DFT results

Na2Co(SeO4)2·2H2O in P-1 was studied in r²SCAN+U, where its energy above hull (E_hull) equals 0.0 meV/atom and its crystallographic density Dx equals 3.46 g/cc.